Q: What does MS-PBEl give for LaMgNi2Ga2 in P-3m1?
A: The E$_f$ is -0.49 eV per atom.